Simulation summary

ferroelectric LiNbO3 (R3c), +3% biaxial strain in the (11-20) plane, other dimensions held; GLLB-SC; mean electron effective mass: 1.51 m_e
ordered Ga0.625Al0.375N (Cm, #8), -1.2% biaxial strain parallel to (001); LDA; mean electron effective mass: 0.23 m_e
MgZn2O3 (Cm, #8), +3.6% (100) biaxial strain, out-of-plane dimension fixed; PBEsol; mean electron effective mass: 0.20 m_e
RbLiMgF4 (P4/mmm); WC; mean electron effective mass: 0.57 m_e
15R-ZnS; PBEsol; mean electron effective mass: 0.17 m_e; vs experiment: ZnS (phase not stated): electron mass 0.28 m_e (300 K)
Rb2NaAgTi2O6 (C2, #5), under +6.75% shear between [001] and [010]; r²SCAN+rVV10; mean electron effective mass: 1.01 m_e
Ta2O5 (Pmmn, #59), -2.25% (100) biaxial strain, out-of-plane dimension fixed; PBE; mean electron effective mass: 0.40 m_e
LaScTa2O8 (Cm, #8), under uniaxial strain of +1% in the [100] direction; PBEsol; mean electron effective mass: 1.51 m_e
GeSi13 (Cm, #8); PBE; mean electron effective mass: 0.26 m_e
MgCd3S4 (R3m), +2.4% uniaxial strain along [0001], other dimensions held; PBEsol; mean electron effective mass: 0.15 m_e
Li5HfP3 (C2/c, #15); PBEsol; mean electron effective mass: 0.44 m_e
MnO (R-3m, #166), uniaxially strained by +2% along [11-20], zero transverse strain; PBEsol; mean electron effective mass: 0.32 m_e